| crystal | symmetry | system | functional | result |
|---|---|---|---|---|
| AuSbO₂ | R3̄m, no. 166 | - | MACE-MPA-0 (machine-learned potential) | E_form -0.7 eV atom⁻¹ |
| MnRu₃O₈ | C2/m, no. 12 | under biaxial strain of +1.5% in the (001) plane | PET-OMat-S (machine-learned potential) | V/N 11 Å³ per atom |